DFT results

| Formula | Symmetry | Case | Functional | Remark | Result |
|---|---|---|---|---|---|
| ordered PtSe1.75Te0.25 | - | 2D sheet | r²SCAN | doubtful | valence band maximum below the vacuum level 5.19 eV |
| Cd2Mg3Hg5S8TeSe | Pm | - | MACE-MPA-0 (machine-learned potential) | - | Voigt–Reuss–Hill shear modulus 14.87 GPa; Young's modulus (Voigt–Reuss–Hill average) 40.21 GPa; maximum phonon frequency at Γ (simulation cell) 318.2 cm⁻¹; Cd2Hg8S8TeSe–Cd2Mg8S8TeSe mixing energy (Pm endmembers as reference) 10.87 meV atom⁻¹ |